Computed values

According to DFT-HSE06, a beryllium atom occupying an indium lattice site (BeIn) in InAlP2 (indium aluminum phosphide) (space group No. 115) has a shortest Be–P separation, defect charge -1 of 2.25 Å and a displacement of Be from the lattice site in charge state -1 of 0.01 Å.

According to r²SCAN+rVV10, ZrCp(NMe2)3 adsorbed on bare W(110) (coverage 0.88 per nm², intact) (remark: partly dissociated, with a bond stretched by over 18%) has a net Bader charge of the adsorbate of -1.51 e.

According to PBEsol ΔSCF on r²SCAN+rVV10 geometries, a C atom (in a molecule with no bond to the surface; bonded to 2 H, N and C; one of 4 alike) of intact adsorbed Zr(NEtMe)4 on (101) face of alpha-cristobalite SiO2 with 2.4 O-bound trimethylsilyl groups and 2.4 OH groups per square nanometre (coverage 0.61 per nm²) (remark: its lab check passed, but had no case like this; one of several forms of this termination) has a C 1s BE (vs. E_vac of the adsorbate-free surface, one-point calibration to experiment) of 290.16 eV.

According to rev-vdW-DF2//r²SCAN+rVV10, Zr(NEtMe)4 adsorbed on Ge(100)-(2×1), with one OH and one H on each dimer, and every OH on the same side of the row (coverage 0.39 per nm², intact) (remark: not checked against measurements; at best metastable, as a reacted form is lower in r2SCAN+rVV10) has an adsorption energy (negative if bound) of -1.12 eV.

At the r²SCAN+rVV10 level, the band of the O-C stretch of CH bonded to two C and O (mixed with the C-C stretch of CH3 bonded to C; one mode per cell) at the reacting site before the step O-AlMe(OiPr)* + H2O → O-Al(OH)(OiPr)* + CH4 (earlier: AlMe2(OiPr) monomer binds at O-H and loses Me as CH4) on amorphous InGaZnO4 with 6.9 OH per nm² (1.2 nm² cell) (remark: not checked against measurements; one small patch, and a learned potential made the glass) shows a surface-normal component of the infrared intensity per cell of 19 km/mol.

At the HSE06 ΔSCF on r²SCAN+rVV10 geometries level, a Ga atom (in Cl3Ga; bonded to 3 Cl, and to O of the surface; one of 2 alike) of reacted Ga2Cl6 (split into 2 × Cl3Ga (on O)) on hydroxylated α-Al2O3(0001) (15.3 bridging OH/nm²) (coverage 0.73 per nm²) (remark: its lab check passed, but had no case like this; its calibration, in a metal, may not carry over; other products may be lower) shows a Ga 2p3/2 BE (vs. E_vac of the adsorbate-free surface, one-point calibration to experiment) of 1122.85 eV.

According to r²SCAN+rVV10//rev-vdW-DF2, the dissociation of adsorbed CH2CH to adsorbed CH2 and CH on Sc/Si-terminated ScSi(010) (c < a < b setting) (remark: not checked against measurements) has a ΔE of reaction with adsorbates at infinite separation of 0.49 eV.

According to HISS, interstitial H near the interfaces of the Hf0.5Zr0.5O2/SiO2/Si(001) structure (0.7 Å into the amorphous SiO2 from interface 2, the first interface of SiO2 with Hf0.5Zr0.5O2, bonded to 1 O at charge +1, bonded to 1 Si at charge -1, Fermi level at the VBM of Si, against H2 molecules) (remark: one site in one model; includes a wider rearrangement of the stack; its depth differs with its charge; not checked against measurements) has an E_f (q = -1) of 0.52 eV.

According to PBEsol on HSE06 geometries, N on O's site next to a vacancy of O in rutile GeO2 (space group P42/mnm) (charge 0, spin 1/2, about C2v symmetry, nucleus: Ge with 1 N at 1.88 Å and 5 O at 1.90 to 1.98 Å, 6.25 Å from the atom with the most spin) (remark: this charge is never the stable one) has a ⁷³Ge quadrupolar coupling constant of -13.3 MHz and a spin density integrated over the atom's Voronoi cell of 0.024 electrons.

At the r²SCAN with spin–orbit coupling level, TaIr (space group Pmma) (remark: not checked against measurements; the phonons aren't converged; the lattice has imaginary phonons at 295 K in one or more functionals) shows a ρ₀λ product along a (constant mean free path approximation) of 14.6 ×10⁻¹⁶ Ω m², a resistivity–mean free path product for transport along b, constant-λ approximation of 6.46 ×10⁻¹⁶ Ω m², a ρ₀λ product along c (constant mean free path approximation) of 10.6 ×10⁻¹⁶ Ω m² and a directionally averaged resistivity–mean free path product, constant-λ approximation of 9.44 ×10⁻¹⁶ Ω m².

At the PBEsol on rescaled r²SCAN geometries level, the bound P–vacancy pair, with the vacancy on the Si site, in IrSi (iridium silicide) (space group No. 62) (P next to 6 Ir and 2 Si, including the vacancy's formation, P taken from PH3 with release of H2, removed Si referred to the pure element) (remark: not checked against measurements) shows a heat of solution without zero-point correction of 0.28 eV and an E_sol incl. r2SCAN ZPE of 0.11 eV.

At the harmonic transition-state theory on optB88-vdW//rev-vdW-DF2 level, the reaction hfac* → CF3CCHC(CF3)O* + O* on Al/Cu-terminated θ-CuAl2(101) (hfac: hexafluoroacetylacetonate) (remark: the same calculation in rev-vdW-DF2 missed its lab check on barriers; further bonds break past the saddle) shows a log10 of the reverse rate constant in s⁻¹ at 300 °C, per site at unit coverages of -4.3.

According to r²SCAN with a full core hole, an O atom (neighbours Ga at 1.81 Å (which has 4 O), Ga at 1.92 Å (3 O), In at 2.12 Å (5 O); 2.17 Å from the defect) at an O vacancy (charge 0; the missing O was bonded to 4 Ga; nearest metals Ga at 1.3 Å, Ga at 1.6 Å, Ga at 2.3 Å, Ga at 2.3 Å and Ga at 3.4 Å) in indium gallium oxide (amorphous, 1 In per 5 Ga) (remark: such values missed their lab check; a learned potential made the glass) has an E_onset(with defect) − E_onset(without defect) for the same atom's O K-edge absorption of -0.05 eV and an O K-edge XAS spectral centroid relative to that of the same atom in the absence of the defect of -0.65 eV.

At the r²SCAN-D4//ωB97X-D3(BJ) level, the gas-phase ion-pair formation e⁻ + CuF(hfac) → Cu(hfac)⁺ + F⁻ + e⁻ (hfac: hexafluoroacetylacetonato) (remark: not checked against measurements) shows a thermochemical threshold at 0 K of 9.16 eV.

At the r²SCAN+rVV10 level, aniline adsorbed on zinc-blende ZnS(110), with one H2S for each top Zn, a third of them split into SH and H (coverage 0.82 per nm², intact) (remark: at best metastable, as a reacted form is lower in r2SCAN+rVV10) shows a net Bader charge of the adsorbate of 0.01 e and a change in vacuum level on adsorption of 0.11 eV.

At the r²SCAN ΔSCF on r²SCAN+rVV10 geometries level, a C atom (in C2H2F3O2; bonded to H, 2 O and C) of reacted CF3COOH (turned into C2H2F3O2 (with H from the slab, on Si)) on Si(111):H with a single H on every topmost Si atom (coverage 0.87 per nm²) (remark: not checked against measurements; other products may be lower) shows a C 1s binding energy shift relative to C bonded to 2 O and C in gas-phase CF3COOH of -3.16 eV, a C 1s chemical shift in the initial-state approximation, referenced to carbon bonded to 2 O and one C in the free CF3COOH molecule of -0.97 eV and a C 1s BE shift due to final-state effects (ref. C bound to 2 O and C in CF3COOH vapour) of -2.19 eV.

According to rev-vdW-DF2, adsorbed CH3CNCH3 on the Al/Cu-terminated (001) facet of the η2 phase of CuAl (lattice parameters a > c > b) (remark: this method missed its lab check) has a formation energy (gas-phase references: CH4, NH3, H2) of 2.00 eV.

At the r²SCAN+rVV10//rev-vdW-DF2 level, the reaction Ir(EtCp)(chd)* → Ir(EtCp)* + chd* on Ir(211) precovered with 7.7 NH per nm² (1.82 nm² cell, chd: 1,3-cyclohexadiene) (remark: the same calculation in rev-vdW-DF2 missed its lab check on clean surfaces' barriers; the barrier may be too high, as the path starts above the reactants' lowest state) shows a TS energy vs. gas-phase reactant of -1.47 eV.

According to LAK on r²SCAN geometries, a Ga atom (neighbours O at 1.83, 1.86 and 1.91 Å; H at 1.60 Å; nearest metal In at 2.94 Å; 1.6 Å from the defect) at an O vacancy with one H 2.0 Å away (charge -1; as H on metal; the missing O was bonded to 3 In and 1 Ga; the metals nearest to the vacant site are Ga at 1.8 Å, In at 1.8 Å, In at 2.2 Å, In at 2.4 Å and Ga at 3.8 Å) in amorphous mixed oxide of indium, gallium and zinc in the atomic proportions 3:2:1 (remark: such values missed their lab check; a learned potential made the glass; it may ionize in a larger cell; metals trap two of the electrons, and in HSE06 such forms are almost never as stable as charge +1) has a C_Q(⁷¹Ga) of -19.8 MHz and an EFG tensor asymmetry of 0.71.

According to DFT-r2SCAN, an O atom (bonded to 1 In and 2 Ga; 3.84 Å from the defect) (the higher in coupling of 2 such) at an O vacancy (charge +2; the missing O was bonded to 1 In and 2 Ga; nearest metals Ga at 2.0 Å, Ga at 2.1 Å, In at 2.2 Å, Ga at 3.3 Å and Ga at 3.5 Å) in amorphous In-Ga oxide (In:Ga = 1:2) (remark: such values missed their lab check; a learned potential made the glass) has a ¹⁷O quadrupolar coupling constant C_Q of 4.12 MHz and an EFG tensor asymmetry of 0.48.

At the HSE06 on r²SCAN geometries level, an O atom (bonded to 2 In and 2 Zn; 2.55 Å from the defect) at interstitial H (charge -1; as a hydroxyl; nearest metals Ga at 2.4 Å, Zn at 2.5 Å, In at 2.6 Å, Zn at 2.8 Å and Zn at 2.8 Å) in amorphous mixed oxide of indium, gallium and zinc in the atomic proportions 1:3:2 (remark: such values missed their lab check; a learned potential made the glass; metals trap two of the electrons, and in HSE06 such forms are almost never as stable as charge +1) shows a ¹⁷O quadrupolar coupling constant C_Q of -1.68 MHz.

According to rev-vdW-DF2, a lone magnesium adatom on otherwise adsorbate-free β-Si3N4(0001) (unreacted with the surface) (remark: the same calculation in r2SCAN+rVV10 missed its lab check; the intact adatom is only metastable; the surface is metastable, as it has a lower form) has a single-atom adsorption strength relative to the gas-phase atom (higher = more strongly bound) of 2.87 eV.

At the HSE06 on r²SCAN geometries level, a Ga atom (bonded to 4 O; 3.73 Å from the defect) at an O vacancy (charge +2; the missing O was bonded to 2 Ga and 1 Zn; nearest metals Ga at 2.0 Å, Ga at 2.3 Å, Ga at 2.6 Å, Zn at 2.7 Å and In at 3.4 Å) in amorphous In-Ga-Zn oxide (In:Ga:Zn = 1:4:1) (remark: such values missed their lab check; a learned potential made the glass; includes a lasting rearrangement of the glass) shows a C_Q(⁷¹Ga) of 11.6 MHz.

At the PBEsol on rescaled r²SCAN geometries level, a free-standing (112) slab, 0.68 nm thick, of NbAs (niobium arsenide) (space group No. 109) (6 atomic layers, unlike faces with the top one Nb-terminated, with 3.2 H atoms/nm² adsorbed in an ordered layer on the top face, 300 K, current along [1-10]) (remark: not checked against measurements; functionals differ widely on its moments) shows a G_ball/W of 3.14 G₀/nm, a ballistic conductance per unit cross-sectional area of 0.361 ×10¹⁵ S/m², a Sharvin conductance per unit area relative to the bulk value of 5.87, a ratio of electrical conductivity to that of the bulk for a common constant relaxation time of 1.99, a percentage of ballistic conductance carried by majority-spin electrons of 59 % and a ballistic conductance normalised by that of the bare film for the same transport direction of 0.882.

According to RPBE at r²SCAN's lattice, N on O's site next to interstitial H in Cu2O (space group Pn-3m) (charge 0, Cs symmetry, local vibrational mode: the 2nd highest of 5, a bend or wag of H across its bond to N) (remark: the structure may be metastable in r2SCAN) has a ν_harm of 838 1/cm.

According to DD-PBE0 on HSE06 geometries, an indium-on-phosphorus antisite defect (InP) in zinc-blende InP (charge +3, spin 1/2, about Cs symmetry, nucleus: P with 4 In at 2.56 to 2.60 Å, 3.31 Å from the atom with the most spin, mean of 2 alike) (remark: this charge is never the stable one; the isotropic part lacks core polarization) has an A_iso(³¹P) of 108 MHz and a dipolar ³¹P hyperfine coupling T (A∥ = A_iso + 2T) of 24.9 MHz.

According to DFT-r2SCAN, GaSb (F-43m) at a substitutional C doping level of 2.7×10²⁰ cm⁻³ (Sb-site dopant fraction x = 1.56%) (periodic array of neutral dopants, at the undoped r2SCAN+rVV10 lattice, no spin-orbit coupling) (remark: not checked against measurements) has a band velocity renormalization v/v_undoped at the Fermi surface (corrected for Brillouin-zone folding) of 0.98, an unfolded-band spectral weight at k_F of 97 %, a projection of the band onto C atoms at the Fermi surface of 0.5 % and a wavefunction weight of the undoped band on the replaced atom at k_F of 1.2 %.

At the DFT-r2SCAN level, one impact of a neutral 25 eV Ar atom on initially bare Cu(111), after adding 9.1 Cl per nm² (incident along the normal, aimed at a point 0.1 Å from the highest Cu atom, on a line that passes 1.83 Å from Cl 1.6 Å above the top and 1.97 Å from Cl 1.6 Å above the top, slab at 0 K, at the moment of the greatest force on the projectile) (remark: not checked against measurements; one trajectory, not a mean) shows a potential energy with respect to the substrate at rest and the projectile at infinite separation of 11.89 eV.

According to DFT-r2SCAN, the hydrogen–oxygen complex (H_i–O_As) in ZB GaAs (charge +2, Cs symmetry, local vibrational mode: the 5th highest of 5) has a fraction of the mode's kinetic energy localized on the defect's O atom of 0.56, a kinetic energy fraction of the mode localized on a Ga neighbor at 2.06 Å from the defect O of 0.14, a kinetic energy fraction of the mode localized on a Ga neighbor at 2.05 Å from the defect O of 0.14 and a displacement angle θ relative to ⟨100⟩ (defect O) of 14 °.

At the PBEsol ΔSCF on r²SCAN+rVV10 geometries level, a surface Mo atom (bonded to 10 Mo, and to Zn and C of the adsorbate; 0.1 Å above the adsorbate-free surface's top heavy atom) beside intact adsorbed ZnMe2 on adsorbate-free Mo(110) (coverage 0.89 per nm²) (remark: its lab check passed, but had no case like this; at best metastable, as a reacted form is lower) shows a Mo 3d5/2 binding energy (referenced to the Fermi level, calibrated to one measured line) of 227.75 eV and a Mo 3d5/2 CLS relative to the substrate component of -0.15 eV.

According to LDA on r²SCAN+rVV10 geometries, a substrate-free HfO2 film 5 cation layers thick, cut parallel to the (101) plane of the tetragonal P42/nmc crystal (indexed on a 3.6 × 3.6 × 5.2 Å cell, with 4 × (O replaced by 2 F) on each face per 45 Å² cell) (remark: not checked against measurements; the bare film is only metastable; it may have no barrier to the lower form; only metastable) has a reaction energy ΔE_r of the pristine film with HF, releasing H2O, per O replaced by 2 F (negative if favourable) of -1.782 eV.

According to r²SCAN+rVV10, a polar o-phase (Pca21) HfO2 (111) film with 6 layers of metal ions and vacuum on both sides (polar axis c, with 1 × (OH⁻ added on the positive face and H⁺ added on the negative face), doped with 1 La for Hf and 1 interstitial H per 45 Å² cell, dopants in the middle layers) (remark: not checked against measurements; sensitive to the arrangement of H; the k-mesh can miss a band edge) has an ionization potential of the positively poled surface of 6.51 eV, an IP (P⁻ surface) of 6.16 eV, an electron affinity χ of the positively poled surface of 2.06 eV, an electron affinity (negative polarization face) of 1.71 eV and a calculated band-gap energy (counting any surface states) of 4.5 eV.